DFT results

monoclinic TaTiNb2O8 (Cm, #8)
functional: DFT-PBEsol
density of states within about 0.4 eV of the Fermi energy: 0.218 states/eV per atom